Calculated properties

crystal, symmetry, case, functional, calculated minimum vertical band gap [eV]
Ge₂OF₂, "C2/m, no. 12", -, GW (G₀W₀@PBE), 4.888
ordered Zr₀.₅Hf₀.₅O₂, "P4/mmm, no. 123", on the lattice of ZrTiO4, HSEsol, 5.069